Calculated properties

compound; functional; remark; migration barrier in the easiest direction minus the bulk's, plus the segregation energy [eV]
diffusion of the pair of substitutional Ta and a vacancy on Si sites along the (114)[1-10] symmetric tilt grain boundary in C11b MoSi2; RPBE; "not checked against measurements; may depend on the cell's width; may be too low, as the bulk's cell is small"; -2.14